First-principles data

| compound | symmetry | case | functional | remark | binding energy E_b between the vacancy and the Cl interstitial (zero-point vibrations omitted, positive if binding is favourable) [eV] | energy released when the vacancy captures an interstitial Cl atom (positive if exothermic, with r²SCAN zero-point correction) [eV] |
|---|---|---|---|---|---|---|
| hexagonal tungsten monocarbide | P-6m2 | Cl at a vacancy trap on the W sublattice, Cl environment: 5 W + 5 C, off-lattice host C | r2SCAN+rVV10 on rescaled r2SCAN geometries | not checked against measurements; the small cell strains the interstitial, raising its energy | 6.74 | 6.75 |